Simulation summary

We ran MACE-MPA-0 (machine-learned potential) on RuRh₂Al₃ [P4/mmm, tetragonal] and found that its ΔHf is -0.99 eV per atom.